Calculated properties

formula & space group & case & functional & remark & result \\
\hline
hydroxylated monoclinic ZrO2(-111), with 2.3 terminal OH, 2.3 bridging OH and 2.3 H2O per nm² & - & reaction O-H* + HfCl4 → O-HfCl3* + HCl (first ligand exchange), cell area 1.33 nm² & transition-state theory on RPBE//r2SCAN+rVV10 & r2SCAN+rVV10 missed its lab check on barriers; a higher saddle may lie on the way; a lower path may exist; other bonds change too & log10 k for the surface reaction of the adsorbed reactant (k in s⁻¹, 100 °C) 3.7; log10 k for the surface reaction of the adsorbed reactant (k in s⁻¹, 200 °C) 5.7; log10 k for the surface reaction of the adsorbed reactant (k in s⁻¹, 300 °C) 7.0; log10 k for the surface reaction of the adsorbed reactant (k in s⁻¹, 400 °C) 7.9 \\
Mn substituting for Ru at the Σ3 (111)[1-10] symmetric tilt grain boundary in CsCl-type RuAl & - & 6.49 solute atoms per nm² & LDA & - & μ(Mn solute) 2.45 μB \\
Mo2N & I41/amd & Ta migration by the interstitial mechanism & RPBE on r2SCAN geometries & not checked against measurements; the host's order may not be its lowest; the perfect host can distort, which makes this less sure; the ideal crystal is unstable in this method; the whole cell distorts, so it may depend on the cell's size; a lower, rearranged form of the interstitial may be missing; a lower path may be missing & energy barrier for migration parallel to [100] 1.33 eV; upper limit on the migration energy for diffusion in all three dimensions 1.79 eV; dissolution energy of Ta at the rate-limiting saddle point (reference: bulk tantalum) 6.73 eV; E_m for the direct interstitial mechanism, solute never residing on a host site 1.30 eV \\
amorphous Ta2O5 with 4.7×10¹⁴ OH/cm² & - & reaction O-H* + MoO2Cl2 → O-MoO2Cl* + HCl at a full inhibitor layer of (dimethylamino)trimethylsilane (bound by SiMe3(NMe2) + H* → SiC3H9* + C2H7N; 3.9 per nm²), less one molecule per cell,, surface cell area 1.27 nm² & HSE06-D3(BJ)//r2SCAN+rVV10 & not checked against measurements; one patch of a glass that a learned potential made; the slab has a lower form & saddle-point energy relative to the isolated reactants -0.12 eV; ΔE‡ (from the adsorbed state) 0.78 eV; transition-state destabilization by the inhibitor (positive if raised), inhibited minus uninhibited surface at their respective best sites 1.26 eV; reaction energy before product desorption, relative to the separated reactants -0.86 eV; ΔE_r for non-interacting reactants going to non-interacting products -0.52 eV \\
amorphous InGaZnO4 (a-InGaZnO4) & - & O atom (bonded to 1 In and 3 Zn at 1.96 to 2.09 Å), quenched sample no. 5, free of defects & r2SCAN with semicore states & such values missed their lab check; a learned potential made the glass & electric quadrupole coupling constant C_Q of the O-17 nucleus -2.41 MHz \\
SiMe3(OMe) adsorbed on hydroxylated monoclinic HfO2(-111), with 2.3 terminal OH and 2.3 bridging OH per nm² & - & coverage 0.76 per nm², reacted: split into SiC3H9 (on O) and CH3O (on Hf), 1 Si-O bond opened & ωB97M-V//r2SCAN+rVV10 & not checked against measurements; other products may be lower & E_ads for reactive adsorption from the gas phase (negative if exothermic) -1.53 eV \\
CH3CH2C adsorbed on Mo(110) & - & - & r2SCAN+rVV10//rev-vdW-DF2 & the same calculation in rev-vdW-DF2 missed its lab check & formation energy w.r.t. CH4(g) + H2(g) 1.37 eV \\
N on O's site in amorphous In-Ga-Zn oxide (In:Ga:Zn = 3:1:2) & - & at an O site originally bonded to Ga at 1.88 Å, Zn at 1.98 Å, In at 2.11 Å, In at 2.27 Å & HSE06 & a learned potential made the glass; not checked against measurements, and a related check on crystals missed; a single hole may be bound too weakly; one site in one model; may include the glass's own relaxation; a lower form of another sort isn't counted & (+/0) charge transition level below the CBM 0.40 eV; (0/-) charge transition level below the CBM 1.41 eV; (+/0) charge transition level above the VBM 1.75 eV; (0/-) charge transition level above the VBM 0.74 eV \\
saddle point for the gas-phase SnCl4 + SiHCl3 → Sn(SiCl3)Cl3 + HCl silylation reaction & - & S = 0 pathway & ωB97X-D3(BJ) & - & r_Sn–Cl (breaking bond) 2.57 Å; breaking-bond Sn-Cl MBO 0.58; r_H–Si (breaking bond) 1.86 Å; breaking-bond H-Si MBO 0.28; length of the forming Sn–Si bond 2.82 Å; Mayer bond order of the incipient Sn···Si bond 0.55 \\
Mg/1T-HfSe2 monolayer with one upper-face Se monovacancy (one Mg atom, no substrate) & - & - & rev-vdW-DF2 on r2SCAN+rVV10 geometries & the same calculation in r2SCAN+rVV10 missed its lab check; may not be converged & saddle-point energy for permeation relative to the free atom 1.00 eV; energy difference between the penetration transition state and an adatom on the pristine sheet, positive if the transition state is higher 2.09 eV \\
C in place of one Ti atom 0.6 Å below the Si/Ti-terminated C54-TiSi2(131) surface & - & axes a < b < c, C relaxes off the site & rev-vdW-DF2 & metastable, as a structure with a displaced host atom lies lower & z(C) − z(top atoms of clean surface) -0.97 Å; C offset from the lattice site 1.33 Å; closest carbon–silicon contact distance 1.88 Å; closest carbon–titanium contact distance 2.21 Å; net charge on carbon (Bader partitioning) -2.38 e; maximum host-atom displacement Δr_max 1.00 Å \\
amorphous SiBCN with 8% H (modelled as Si28B24N54C8H10) & - & one NH3 molecule, at one cell's lowest site, centred 2.45 Å from the nearest atom of the undisturbed glass, closest contact H to N 1.75 Å, at rest & r2SCAN+rVV10 & the glass is a bond-switching model; for the intact gas, which may also react with the glass & net Bader charge on the molecule -0.04 e; longest intramolecular bond length 1.058 Å; maximum atomic displacement of the glass 0.53 Å; host strain energy 0.68 eV \\
AlHI2* on Al-terminated Al3Ti(110) & - & - & detailed balance with unit sticking on RPBE//rev-vdW-DF2 & the same calculation in rev-vdW-DF2 missed its lab check on binding energies & log₁₀ of the desorption rate coefficient in s⁻¹ at 200 °C 2.1; log₁₀ of the desorption rate coefficient in s⁻¹ at 300 °C 4.8; log₁₀ of the desorption rate coefficient in s⁻¹ at 400 °C 6.6 \\
GaSe monolayer, free-standing, with one top-side Se point vacancy and one Ni atom & - & adatom binding site reached from the lower side & r2SCAN+rVV10 & - & Bader partial charge of nickel 0.04 e; atomic moment of nickel by Hirshfeld analysis 0.00 μB; total spin moment M_tot 0 μB; r_min(Ni–Ga) 2.34 Å; r_min(Ni–Se) 2.35 Å \\
rutile TiO2 with 2 Ti replaced by Sc and 1 oxygen vacancy in a supercell of 8 formula units & - & MoO2-clamped (110) epitaxial film, most stable arrangement identified, space group Cm & r2SCAN+rVV10 & not checked against measurements; for one orientation of the dopants & calculated bandgap energy 2.98 eV \\
surface reaction CH2(ads) + O(ads) → CH(ads) + OH(ads) on Pt(111) & - & - & rev-vdW-DF2 & not checked against measurements & reaction energy with each species adsorbed separately -0.59 eV \\
the aqueous equilibrium [Zn(H2O)6]²⁺ + C6H5N3 ⇌ [Zn(C6H5N3)(H2O)5]²⁺ + H2O & - & ligand, in any protonation state: benzotriazole & r2SCAN-D4/SMD//B3LYP-D4 with no outer waters & the same calculation in ωB97M-V/SMD missed its lab check; the method's mean absolute error on like measurements is 8.8 log units & log K for binding at 25 °C -0.4 \\
aqueous-phase [Ru(HPO4)(H2O)5]+ & - & octahedral, doublet, ligand bound by 1 phosphoryl O, protonated at phosphoryl O; ligand, in any protonation state: phosphate & B3LYP-D4/C-PCM with no outer waters & - & largest harmonic wavenumber 3791 1/cm \\
CH2CH_ads → C2H2_ads + H_ads on silicon-terminated NbSi2(10-12) & - & - & RPBE//rev-vdW-DF2 & the barrier may be far too high, as the path may not begin at the reactant's lowest pose & forward activation barrier from the adsorbed reactant 0.78 eV \\
dissociation step O2(a) → 2 O(a) over Rh(111) with an acac surface density of 1.9 nm⁻² & - & 1.57 nm² cell, acac: acetylacetonate & rev-vdW-DF2 & not checked against measurements & reaction energy with each species adsorbed separately -2.53 eV \\
YPd & Cmcm, no. 63 & - & RPBE & not checked against measurements & total Fermi surface area, summed over both spins 23.8 Å⁻²; average Fermi velocity 5.39 ×10⁵ m/s; electronic density of states at the Fermi energy, N(E_F) 0.685 states/(eV atom) \\
amorphous Al2O3 with 7.2×10¹⁴ OH/cm² & - & reaction O-H* + MoCl5 → O-MoCl4* + HCl at a full inhibitor layer of (dimethylamino)dimethyl(octyl)silane (bound by SiMe2(nOct)(NMe2) + H* → SiC10H23* + C2H7N; 2.7 per nm²), less one molecule per cell,, 1.11 nm² slab cell, gas phase at 10 Pa & transition-state theory on HSE06-D3(BJ)//r2SCAN+rVV10 & not checked against measurements; energies may be too low, as the slab itself rearranged; one patch of a glass that a learned potential made; the slab has a lower form; with estimated vibrations & Arrhenius E_a of the reaction from the adsorbed state at 400 °C 0.69 eV; log10 of the forward rate constant from the adsorbed state (s⁻¹) at 400 °C 5.8; decadic logarithm of the reverse reaction rate constant, k in s⁻¹, at 400 °C 8.3; log10 of the reaction probability at 400 °C -4.4 \\
iron & Im-3m, no. 229 & one nitrogen atom captured by a single vacancy, ferromagnetic host with equilibrated vacancies, in 1 bar NH3 + 1 bar H2, compound phases excluded & PBEsol on rescaled RPBE geometries & not checked against measurements & base-10 logarithm of the solid solubility of nitrogen at 100 °C in atoms per matrix atom -26.8; base-10 logarithm of the solid solubility of nitrogen at 400 °C in atoms per matrix atom -13.9; base-10 logarithm of the solid solubility of nitrogen at 800 °C in atoms per matrix atom -7.8 \\
amorphous In-Ga-Zn oxide (In:Ga:Zn = 1:3:2) & - & O atom (neighbours Ga at 1.85 Å (which has 4 O), Ga at 1.86 Å (4 O), In at 2.30 Å (6 O); 2.38 Å from the defect) at an O vacancy (charge 0; the missing O was bonded to 1 In and 3 Ga; nearest metals Ga at 1.4 Å, Ga at 1.5 Å, Ga at 2.4 Å, In at 2.4 Å and Ga at 3.2 Å) & r²SCAN & not checked against measurements; a learned potential made the glass; with the core hole its sign may differ & ΔE_B(O 1s, initial state) with respect to the pristine-film O average 0.68 eV; initial-state O 1s core-level binding energy shift relative to the same atom in the defect-free structure 0.45 eV \\
indium phosphide & F-43m, no. 216 & uniaxial strain ε_zz, z ⊥ (110), ε_xx = ε_yy = ε_xy = 0 & r²SCAN & - & dilatation at 1.2% applied strain in tension 1.2 %; dilatation at 3% applied strain in tension 3.0 %; dilatation at 6% applied strain in tension 6.0 %; dilatation at 9% applied strain in tension 9.0 %; dilatation at 12% applied strain in tension 12.0 %; dilatation at 15% applied strain in tension 15.0 % \\
Si(100)-2×1:H, with a single H on every dimer atom & - & reaction Si-H* + PCl3 → Si-Cl* + PHCl2, 1.18 nm² slab cell, gas phase at 10 Pa & transition-state theory on HSE06-D3(BJ)//r2SCAN+rVV10 & r2SCAN+rVV10 missed its lab check on sticking probabilities & log10 of the net rate per site in s⁻¹ at 150 °C, ignoring competing reactions -10.5; log10 of the net rate per site in s⁻¹ at 250 °C, ignoring competing reactions -8.4; log10 of the net rate per site in s⁻¹ at 350 °C, ignoring competing reactions -6.9; log10 of the net rate per site in s⁻¹ at 450 °C, ignoring competing reactions -5.8 \\
gas-phase ion-pair formation e⁻ + Zr(OtBu) → Zr⁺ + OtBu⁻ + e⁻ & - & - & ωB97M-V//ωB97X-D3(BJ) & not checked against measurements; an atom's spin-orbit lowering may be too small & E_th (thermochemical, 0 K) 9.66 eV \\
4H-silicon carbide & - & vacant C site adjacent to an As dopant on a Si site (Va_C–As_Si), hexagonal Si site plus cubic (k) C site, M(q = +3) = 0 μ_B, M(q = +2) = 1 μ_B & DD-r2SCAN & the pair isn't bound at some charges; such values missed their lab check & classical (Franck-Condon) emission energy for radiative electron capture at charge +3 2.14 eV; E_opt (vertical), electron photoionization to the conduction band from charge +2 3.20 eV; vertical emission energy for recombination of a valence band hole with the defect in charge state +2 0.31 eV; optical ionization energy (vertical) for hole detrapping from charge +3 1.37 eV \\
gas-phase dissociative ionization e⁻ + Sn(NMe2)2 → Sn(NMe2)⁺ + NMe2 + 2 e⁻ & - & - & ωB97M-V//ωB97X-D3(BJ) & not checked against measurements & E_th (thermochemical, 0 K) 8.84 eV \\
breaking of the Si-O bond in SiF3-OB(OH)3⁻ (a model cluster for borosilicate glass) by HF2⁻ in aqueous solution & - & extra explicit waters: 3, etchant: 1 M, mechanism: associative & ωB97M-V/SMD//B3LYP-D4 & this method missed its lab check; continuum solvation is poor at so high a charge & relative Gibbs energy of intermediate 3 (adduct, 25 °C, separated reactants = 0) -11.4 kJ/mol; ΔG_TS4 relative to the sum of the isolated reactants (Si-O scission, T = 25 °C) 12.0 kJ/mol; ΔG_PC relative to isolated reactants (T = 25 °C) -34.3 kJ/mol \\
interstitial Cl in amorphous In-Zn oxide (In:Zn = 2:1) & - & at a site where it rests at charge -1 as a chloride ion, with Cl bonded to Zn at 2.35 Å, In at 2.48 Å, Fermi level at the conduction band minimum, against ½Cl2 & HSE06 & a learned potential made the glass; not checked against measurements; one site in one model; includes a lasting rearrangement of the glass & E_f (q = -1) -0.20 eV \\
Si3H8 adsorbed at the Ni-terminated (100) face of δ-Ni2Si, with axes b < a < c & - & - & rev-vdW-DF2 & an adsorbate has partly split & adsorption-induced change in zero-point energy -0.04 eV; sum of net atomic Bader charges over the adsorbate 0.21 e; adsorption-induced work function change at a coverage of one adsorbate per 1.05 nm² 0.01 eV; ω_max of the adsorbate (harmonic) 2119 1/cm \\